{"formula": "sodium iridate", "sg": "C2/m", "case": "aluminum substitutional on iridium, dopant: Al, 16.7%", "xc": "LDA", "remark": "doubtful", "mean density of states in a window of roughly ±0.4 eV centred on EF [states/eV per atom]": 0.510, "spin polarization P close to the Fermi level [%]": -13.90, "total spin magnetic moment of the cell [μ_B]": 2.823}
{"formula": "Sn2S3Te", "sg": "P3m1", "case": "neutral vacancy on the sulfur sublattice (site 2 of 3), 24-atom simulation cell", "xc": "PBE+D3(BJ)", "mean density of states in a window of roughly ±0.4 eV centred on EF [states/eV per atom]": 0.329}
{"formula": "zirconium(III) nitride", "sg": "Immm", "case": "hafnium substitutional on zirconium, 25% Hf doping, +3% biaxial strain in the (110) plane", "xc": "r2SCAN", "mean density of states in a window of roughly ±0.4 eV centred on EF [states/eV per atom]": 0.316}
{"formula": "Ti3TaSi4", "sg": "Pmmm", "case": "neutral vacancy on the silicon sublattice (site 1 of 2), 32-atom simulation cell", "xc": "r2SCAN", "mean density of states in a window of roughly ±0.4 eV centred on EF [states/eV per atom]": 0.596}
{"formula": "titanium(III) nitride", "case": "zirconium substitutional on titanium, dopant: Zr, 6.25%", "xc": "LAK", "mean density of states in a window of roughly ±0.4 eV centred on EF [states/eV per atom]": 0.375}
{"formula": "A7 elemental phosphorus", "xc": "r2SCAN+D3(BJ)", "mean density of states in a window of roughly ±0.4 eV centred on EF [states/eV per atom]": 0.196, "Poisson's ratio (Voigt–Reuss–Hill average)": 0.106, "lab value": "P (white, I-43m): Poisson's ratio = 0.335"}
{"formula": "TaTiCN", "sg": "R3m", "case": "neutral vacancy on the tantalum sublattice, 28-atom simulation cell", "xc": "r2SCAN+SOC", "mean density of states in a window of roughly ±0.4 eV centred on EF [states/eV per atom]": 0.261}
{"formula": "cubic rhenium(VI) oxide", "case": "neutral carbon at an interstitial site, 32-atom simulation cell", "xc": "r2SCAN", "remark": "doubtful", "mean density of states in a window of roughly ±0.4 eV centred on EF [states/eV per atom]": 0.265}